- Cs3RbAg2P2 (Pm): PBEsol+D3(BJ) hole effective mass (harmonic mean over directions) 1.085 m_e
- stannite Ag2ZnSiS4: r2SCAN (remark: doubtful: two programs disagree under PBEsol) hole effective mass (harmonic mean over directions) 1.088 m_e
- Cd4HgZnS6 (P3m1): r2SCAN hole effective mass (harmonic mean over directions) 0.401 m_e
- InAl3PSb3 (R3m): rSCAN hole effective mass (harmonic mean over directions) 0.208 m_e
- Cs2PdSe2 (Immm): SCAN hole effective mass (harmonic mean over directions) 1.214 m_e
- LiTiPtAl (F-43m): mBJ (remark: doubtful) hole effective mass (harmonic mean over directions) 1.160 m_e
- PbZn3S2Se2 (Pm): LDA hole effective mass (harmonic mean over directions) 0.705 m_e
- Cd2HgZnTe4 (Cm): WC hole effective mass (harmonic mean over directions) 0.091 m_e